[r2SCAN meta-GGA] C36 HfZn2: DOS(E_F) = 0.40 per eV per atom
[r2SCAN meta-GGA] MnPd3Sb (space group P4/mmm): DOS(E_F) = 0.63 per eV per atom
[r2SCAN meta-GGA] Ca2MgPt2In3 (space group Cm): DOS(E_F) = 0.44 per eV per atom
[r2SCAN meta-GGA] TiIr (space group Amm2): DOS(E_F) = 0.83 per eV per atom
[r2SCAN+rVV10] GaSnBiTe (space group R3m): DOS(E_F) = 0.042 per eV per atom
[r2SCAN meta-GGA] Ag2ZnSn (space group P4/mmm): DOS(E_F) = 0.29 per eV per atom
[r2SCAN meta-GGA] L21 Pd2MnAl: DOS(E_F) = 0.41 per eV per atom
[r2SCAN meta-GGA] Ca2Mg3Au9 (space group C222): DOS(E_F) = 0.25 per eV per atom
[r2SCAN meta-GGA] Sc8P3NS3 (space group R-3m): DOS(E_F) = 0.52 per eV per atom
[r2SCAN meta-GGA] La2Au3GaAl4 (space group P-4m2): DOS(E_F) = 0.37 per eV per atom
[r2SCAN meta-GGA] Sc5Ni2Ir (space group I4/mcm): DOS(E_F) = 0.93 per eV per atom
[r2SCAN meta-GGA] Mg3Rh4Ga (space group P4/mmm): DOS(E_F) = 0.38 per eV per atom